Simulation summary

| compound | space group | method | lowest Γ-point phonon frequency excluding acoustic modes (imaginary reported as negative) [cm^-1] |
|---|---|---|---|
| ordered Si0.5Ge0.125Sn0.375 | #160 | DFT-HSE06 | 38.51 |